DFT results

compound  space group  system  functional  remark  result
pristine copper (111) substrate  -  C atom (bonded to 3 H and C) of intact adsorbed AlH3(NEtMe2), areal coverage of 1.14 per square nanometer  r²SCAN+rVV10  at best metastable, as a reacted form is lower  bond length C-H 1.09 Å; bond length C-C 1.52 Å; height above the adsorbate-free surface's top heavy atom 4.1 Å
bare (110) surface of rutile SnO2  -  band of the Mo-O stretch of O bonded to Mo (one mode per cell) at the reacting site after the step MoO2Cl2 → MoO2Cl* + Cl*, 1.3 nm² supercell  r²SCAN+rVV10  such values missed their lab check in r2SCAN+rVV10; the product may have lower forms  harmonic wavenumber 1048 cm-1
heavily Zn-doped 4H-SiC (P6_3mc) with 2.78% substitution on the C sublattice (1.3×10²¹ cm⁻³)  -  ordered neutral h-site dopants, 4 Si neighbors, undoped-host lattice (r2SCAN), site sym. 3m, w/o SOC  HSE06 on r²SCAN geometries  not checked against measurements; another form is close in energy, and other methods may prefer it  share of the conduction band edge on Zn 4.4 %; spin splitting of the conduction band edge (minority minus majority) 0.043 eV
transition state of carbon in-diffusion at the aluminum-terminated Al3Ti(110) surface  -  C coverage 1.4 atoms/nm², between the most stable subsurface sites at depths of up to 2.15 Å and 2.15–5 Å  rev-vdW-DF2  a whole plane shifted sideways, so it may depend on the slab's size  vibrational frequency of C in the fixed host (lower of two modes across the path) 346 cm⁻¹; vibrational frequency of C in the fixed host (higher of two modes across the path) 797 cm⁻¹
amorphous In-Ga-Zn oxide (In:Ga:Zn = 1:2:1)  -  O atom (bonded to 2 Ga and 1 Zn; 3.28 Å from the defect) at an O vacancy with one H 3.3 Å away (charge -1; as H on metal; the missing O was bonded to 2 Ga and 1 Zn; the metals nearest to the vacant site are In at 1.5 Å, Ga at 1.8 Å, Zn at 2.1 Å, In at 3.2 Å and Ga at 3.3 Å)  r2SCAN  not checked against measurements; a learned potential made the glass; metals trap two of the electrons, and in HSE06 such forms are almost never as stable as charge +1; without the cell's charged background, about 0.2 eV higher per unit of positive charge; with the core hole its sign may differ  initial-state O 1s binding-energy shift (relative to its element's mean in the defect-free film) 0.25 eV; initial-state O 1s binding-energy shift (relative to the same atom without the defect) -0.01 eV
a-GaZnO (Ga:Zn = 2:1)  -  Ga atom (neighbours O at 1.83, 1.90, 2.00 and 2.00 Å; nearest metal Ga at 2.83 Å; 2.13 Å from the defect) at an O vacancy (charge +1; the missing O was bonded to 3 Ga; nearest metals Ga at 1.6 Å, Ga at 2.1 Å, Ga at 2.2 Å, Ga at 3.1 Å and Zn at 3.3 Å)  r2SCAN  a learned potential made the glass; this form is never the stable one in HSE06  net s spin on the atom (in its PAW sphere) 0.014 electrons; net p spin on the atom (in its PAW sphere) 0.034 electrons; net d spin on the atom (in its PAW sphere) 0.014 electrons
baddeleyite (ZrO2)  -  Ti–Mg defect pair (Ti_Zr–Mg_Zr), charge -1, spin 1/2, about C1 symmetry, nucleus: O with 3 Zr at 2.03 to 2.18 Å, 2.93 Å from the atom with the most spin  PBEsol on HSE06 geometries  this charge is never the stable one  isotropic ¹⁷O hyperfine coupling a -2.33 MHz; axial ¹⁷O hyperfine coupling b (A∥ = a + 2b) -6.27 MHz; quadrupole coupling eQVzz/h of ¹⁷O -0.89 MHz; net spin on the atom (in its Voronoi cell) 0.039 electrons
β-Ga2O3  -  Li–F defect pair (Li_Ga–F_O), charge -1, on the O site with 3 Ga at 1.84 to 1.94 Å and the Ga site with 4 O at 1.84 to 1.87 Å, atom: Li with 3 O at 1.84 to 1.90 Å and 1 F at 1.98 Å, part of the defect  r2SCAN  -  Bader charge of Li (ground state) 0.85 e
dissociation of adsorbed CH3CH2I into CH3CHI* and H* on Ru(0001) bearing 1.3 hexafluoroacetylacetonate per nm²  -  1.59 nm² cell, hfac: hexafluoroacetylacetonate  rev-vdW-DF2  not checked against measurements  reaction energy (each species adsorbed separately) -0.23 eV
Ni2Al3  P-3m1  freestanding 1.06-nm-diameter nanowire oriented along the [0001] direction, 32 atoms per unit cell, composition Al19Ni13  RPBE on rescaled r²SCAN geometries  -  density of states at the Fermi level 0.643 states/(eV atom)
a Si dangling bond (backed by three C) near the interface of SiO2 on the polar faces of 4H-SiC  -  0.8 Å into the 4H-SiC from interface 1, the Si face, (0001), of 4H-SiC against SiO2, total charge 0, reaction: Si• + H2S → Si-SH + H  RPBE + transition-state theory with a kT/h prefactor  one path at one site in one model; more than one step, with one saddle converged; not checked against measurements  log10 of the zero-point-corrected forward rate per second (at 125 °C) -6.2; log10 of the zero-point-corrected forward rate per second (at 400 °C) 1.8
interstitial H in amorphous In-Hf-O with an In/Hf atomic ratio of 5/1  -  number of atoms: 155, sample index: 2  r2SCAN  a learned potential made the glass; the activation energy is too high, to judge by measurements on In-Ga-Zn oxides  long-range migration barrier from the deepest site (charge +1) 1.18 eV
atomic N adsorbed on bare anatase TiO2(001)  -  surface concentration 0.78E14 cm-2  r²SCAN+rVV10  the real surface's reconstruction is left out; the surface is metastable, as it has a lower form; a bond of the surface opens  deformation energy of the surface 2.84 eV; interaction energy of the deformed adsorbate and surface -5.70 eV; nonlocal dispersion term of the adsorption energy -0.08 eV; zero-point energy change on adsorption 0.10 eV; highest harmonic wavenumber of the adsorbate 1398 cm-1
baddeleyite-type HfO2  -  Ta–C defect pair (Ta_Hf–C_O), charge -2, spin 1/2, on the O site with 4 Hf at a mean 2.20 Å, about C1 symmetry, nucleus: Ta with 1 C at 2.03 Å and 6 O at 2.08 to 2.28 Å, part of the defect and with the most spin  HSE06  transition-metal guests' couplings missed their lab check; the orbital term is left out, and may be large; the isotropic part lacks core polarization; in a test radical the isotropic part was over 25% off the all-electron value  axial ¹⁸¹Ta hyperfine coupling b (A∥ = a + 2b) -60.2 MHz
NH2/NH-terminated β-Si3N4(0001) (6.0 NH2 nm⁻², 6.0 NH nm⁻²)  -  band of the antisymmetric N-H stretch of hydrogen-bonded NH2 bonded to Si (one mode per cell) at the reacting site after the step N-H* + Si(nPr)(OMe)3 → N-Si(nPr)(OMe)2* + MeOH, 1.5 nm² supercell  rev-vdW-DF2  such values missed their lab check in r2SCAN+rVV10; the product may have lower forms  harmonic wavenumber 3478 cm-1
the gas-phase ion-pair formation e⁻ + GaCl2(hfac) → GaCl(hfac)⁺ + Cl⁻ + e⁻  -  hfac: hexafluoroacetylacetonato  B2GP-PLYP-D3(BJ)//ωB97X-D3(BJ)  not checked against measurements  thermochemical threshold energy at 0 K 8.13 eV